DFT results

the (110) PbSn4Se5 surface (space group I4/mmm, tetragonal) (6.0 Å thick film) was studied in LDA, where its computed smallest direct gap equals 0.511 eV.